DFT results

crystal	measured	method	calculated band gap [eV]
B3 AlSb	band gap = 1.58 eV (sphalerite, 300 K, indirect)	GGA-PBEsol	1.13